Computed values

MgMn<sub>2</sub>B<sub>2</sub>O<sub>6</sub> (R-3, No. 148), temp. 300 K by r²SCAN+U → phonon frequency below which 50% of the heat is carried 77 cm-1, phonon frequency below which 90% of the heat is carried 242 cm-1
thiospinel FeCo<sub>2</sub>S<sub>4</sub> by DFT (r2SCAN) → Co root mean square displacement (1D RMSD) at 298 K 0.065 angstrom, Fe root mean square displacement (1D RMSD) at 298 K 0.079 angstrom, S root mean square displacement (1D RMSD) at 298 K 0.073 angstrom